DFT results

ordered LaSe1.75S0.25 (P1) by r2SCAN -> mixing energy relative to LaSe2 and LaS2 in the P21/c structure 0.382 meV per atom
ordered LaSe0.75S1.25 (P1) by r2SCANh (remark: doubtful: it includes the strain energy of another functional's geometry) -> mixing energy relative to LaSe2 and LaS2 in the P21/c structure 12.12 meV per atom